Computed values

Within r2SCAN+rVV10//rev-vdW-DF2, HiPr-amd adsorbed on Ni/Si-terminated NiSi(111) (HiPr-amd: N,N'-diisopropylacetamidine) (remark: the same calculation in rev-vdW-DF2 missed its lab check) is found to have a surface binding energy of the adsorbate, E_b (negative if bound) of -2.68 eV and a formation energy referenced to gas-phase CH4, NH3 and H2 of 4.93 eV.

Within DD-PBE0 on HSE06 geometries, a nitrogen–vacancy defect pair (NO–VO) in ZnO (zinc oxide) (charge 0, spin 1/2, about Cs symmetry, nucleus: N with 4 Zn at 1.87 to 1.96 Å, part of the defect, 4.55 Å from the atom with the most spin) (remark: this charge is never the stable one) is found to have an isotropic part of the nitrogen-14 hyperfine tensor of 9.77 MHz, a ¹⁴N dipolar HFCC A_dip (A∥ = A_iso + 2A_dip) of 3.60 MHz, a quadrupolar coupling constant C_Q for nitrogen-14 of 0.98 MHz and a net spin within the atom's Voronoi cell of 0.071 electrons.

COOH(a) → CO2(a) + H(a) on the Al-terminated (110) face of Al3Ti was studied in RPBE//rev-vdW-DF2 (remark: not checked against measurements), where its reaction energy with each species adsorbed separately equals -0.01 eV.

Within harmonic transition-state theory on r2SCAN+rVV10//rev-vdW-DF2, MoCl5* → MoCl4* + Cl* on the Mo/N-terminated β-Mo2N(001) surface (remark: the same calculation in rev-vdW-DF2 missed its lab check on barriers; may include the slab's own magnetism; it probably has a faster way to split) is found to have a log10 k_f(200 °C) in s⁻¹ of 9.4, a log10 k_f(300 °C) in s⁻¹ of 10.0, a log10 k_f(400 °C) in s⁻¹ of 10.4, a log10 of the backward rate constant in site⁻¹ s⁻¹ at 300 °C and unit coverages of -0.5 and a log10 of the reaction probability per incident gas molecule at 300 °C of 0.0.

Within RPBE//rev-vdW-DF2, Ta(HCl)(NH2)Cl2(ads) on nitrogen-terminated ε-TaN(10-11) (remark: the same calculation in rev-vdW-DF2 missed its lab check; some starts fell apart, so it may be short-lived) is found to have a formation energy referenced to solid Ta and gas-phase HCl, NH3 and H2 of -3.65 eV.

Within r2SCAN + Boltzmann transport with a constant relaxation time, Li2Tl (Cmcm) (r2SCAN structure, axes a < c < b) (remark: this method missed its lab check on Hall coefficients for a constant mean free path) is found to have a 295 K ordinary Hall coeff. (low field, B along a, − for electrons, + for holes) of 1.48 ×10⁻¹⁰ m³/C, an initial slope dρ_H/dB of the ordinary Hall resistivity for B ∥ b at 295 K (negative if electron-like) of 0.866 ×10⁻¹⁰ m³/C, an ordinary weak-field Hall coefficient at 295 K with the field along the c axis (negative for electron-like carriers) of 1.09 ×10⁻¹⁰ m³/C and a directional mean of the ordinary Hall coefficient for ω_cτ ≪ 1 at 295 K (R_H < 0 for electrons) of 1.15 ×10⁻¹⁰ m³/C.

Within r2SCAN-D4//ωB97X-D3(BJ), the gas-phase dissociative ionization e⁻ + 1,4-C6H4(NH2)2 → C6H6N⁺ (SMILES Nc1cc[c]cc1) + NH2 + 2 e⁻ (parent molecule: 1,4-diaminobenzene) is found to have a thermochemical threshold at 0 K of 11.59 eV.

Within PBEsol at r2SCAN's lattice, B on Si's site next to interstitial C in 4H-SiC (P63mc) (4H polytype, charge +1, Cs symmetry, local vibrational mode: the highest of 5, shared by the defect's B and C) is found to have an ω_harm of 1354 cm⁻¹.

An O atom (bonded to 1 In and 3 Zn; 3.91 Å from the defect) at an O vacancy (charge 0; the missing O was bonded to 1 In, 1 Ga and 2 Zn; nearest metals In at 1.5 Å, Ga at 1.8 Å, Zn at 1.8 Å, Zn at 2.8 Å and Ga at 3.7 Å) in amorphous In-Ga-Zn oxide (In:Ga:Zn = 2:1:1) was studied in HSE06 on r2SCAN geometries (remark: such values missed their lab check; a learned potential made the glass; the sign means little, as η is near 1), where its C_Q(¹⁷O) equals -1.89 MHz.

Within ωB97M-V/SMD//B3LYP-D4 with 12 explicit outer waters and a learned potential's vibrations, the aqueous conversion of [Pd(C2H7NO)(H2O)2]²⁺ (square planar, singlet, ligand bound by 1 alcohol OH and 1 amine N, protonated at coordinated alcohol O) to [Pd(C2H7NO)(H2O)3]²⁺ (square planar, singlet, ligand bound by 1 amine N, protonated at alcohol O) (balanced by liquid water; ligand, in any protonation state: ethanolamine) (remark: not checked against measurements; unsure by about 10 kJ/mol) is found to have a standard free energy change ΔG° at 25 °C of 3.0 kJ mol⁻¹.

the reaction 2 Ni(acac)2(g) + 1/2 Si2Cl6(g) + 7/2 H2(g) → Ni2Si(s) + 4 CH3C(O)CHCCH2(g) + 3 HCl(g) + 4 H2O(g) (acac: acetylacetonate) was studied in rev-vdW-DF2 (remark: this method missed its lab check, putting depositions too far uphill), where its ΔE_rxn (electronic) equals 7.35 eV, its Gibbs reaction energy at 200 °C, all gases at 1 bar each equals 2.42 eV, its Gibbs reaction energy at 300 °C, all gases at 1 bar each equals 1.43 eV and its Gibbs reaction energy at 400 °C, all gases at 1 bar each equals 0.46 eV.

Within r2SCAN with HSE06 band edges, As on Nb's site in ferroelectric LiNbO3 (R3c) (remark: the carriers may be the host's own; a charge may not be stable) is found to have a highest stable charge state of 4 e.